DFT results

At the GAM level, Ba incorporated on the La sublattice (Ba_La) in LaRh₃Ga₂ (space group P6/mmm) (1-in-6 replacement) shows a density of states within about 0.4 eV of the Fermi level of 0.571 states/eV per atom.
According to DFT (r2SCAN), the (112̄0) BaV₂F₆ surface (space group P3̄1m) (d_slab = 11.0 Å) (remark: not the ground state) has an electron affinity of 2.07 eV.
According to DFT-PBEsol, the (100) Mg₂CdZn₂Te₅ surface (space group I4̄m2) (d_slab = 6.7 Å) has a surface energy of 0.34 J/m².
According to DFT (r2SCAN), Ni incorporated on the Co sublattice (Ni_Co) in L12 VCo₃ (1-in-24 replacement) has a lattice constant a of 3.477 Å, a mean distance from the doped site to its 12 nearest neighbours of 2.467 Å and a change in volume per atom of 0.133 %.
According to DFT-PBEsol, La3Ag2Al7 (space group R-3m) has a volume of 20.7 Å³ per atom.
At the DFT-PBEsol level, a neutral Nb vacancy in Nb2CuZn3 (space group P63/mmc) (36-atom cell, from the pure elements) shows a formation energy of 2.45 eV.
At the HSE06+D3(BJ) level, a neutral Se-on-S antisite (next to 3 Ti) in TiSnSSe3 (space group P3m1) (36-atom cell) shows a calculated widest gap near the Fermi level of 0.496 eV and a calculated gap between filled and empty levels of 0.496 eV.
According to hybrid DFT (HSE06), Pd incorporated on the Pt sublattice (Pd_Pt) in La₆Ir₂PtNi (space group R3) (1-in-4 replacement) (remark: doubtful: it includes the strain energy of another functional's geometry) has a substitution energy of 0.72 eV.
At the DFT (LDA) level, Re substituting for Sc in wolframite-type ScTaO4 (space group P2/c) (1 in 4) shows a net spin moment of the cell of 2 μB and a largest spin moment on one atom of 1.439 μB.
According to PET-OMat-S (machine-learned potential), Ga incorporated on the B sublattice (Ga_B) in CrB-type NbB (space group Cmcm) (1-in-14 replacement) has a substitution energy of 2.49 eV.
According to hybrid DFT (HSE06), neutral C on the S site (C_S) in Hf₄C₃S (space group R3̄m) (relative to the pure elements, supercell of 32 atoms) (remark: doubtful: it includes the strain energy of another functional's geometry) has a formation energy of 2.18 eV.
According to DFT-PBEsol, La₂Pd₂Al₃GaGe₂ (space group C2) (remark: doubtful: it relaxed to a cell whose proportions differ from the given one's by over 8%) has a density of states within about 0.4 eV of the Fermi level of 0.269 states/eV per atom and an energy of mixing from LaPdGa2Ge and LaPdAl2Ge in the Imm2 structure of 10.22 meV/atom.